Calculated properties

Neutral interstitial copper (Cu_{i}) in RbCu4S3 in P4/mmm (32-atom cell, from the pure elements) was studied in LDA (remark: doubtful: it includes the strain energy of another functional's geometry), where its defect formation energy equals 0.27 eV.
Within PBE+D3, a neutral boron interstitial defect (B_{i}) in LiHg3 in P63/mmc (under +1.2% of biaxial strain in the (0001) plane, 24-atom cell, Hg-rich) (remark: doubtful: it includes the strain energy of another functional's geometry) is found to have a defect formation energy of 2.85 eV.
Within PBE+D3(BJ), a neutral tungsten vacancy (V_{W}) in MoWSe4 in P-6m2 (24-atom cell, from the pure elements) is found to have a defect formation energy of 4.83 eV.
Within GGA-PBEsol, neutral antisite selenium on the tellurium sublattice (Se_{Te}) in PtSeTe in P3m1 (27-atom cell, from the pure elements) is found to have a defect formation energy of 0.06 eV.